Formula & Symmetry & Functional & Density of states within about 0.2 eV of the Fermi level [states/eV per atom] & Shear modulus (Hill average) [GPa] & Young's modulus (Hill average) [GPa] & Elastic constant C11 [GPa] & Elastic constant C12 [GPa] & Elastic constant C13 [GPa] \\
\hline
ScNiC$_2$ & P4/nmm, #129 & r²SCAN & 0.392 & 100.9 & 258.5 & 323.0 & 149.0 & 103.1 \\